HSE06 hybrid DFT gives Zn3PbLi2Cl12 (P21/c) a theoretical band gap of 2.35 eV.
r2SCAN meta-GGA gives Ca2NdMg4Ge4 (C2/m) a formation energy of -0.61 eV/atom.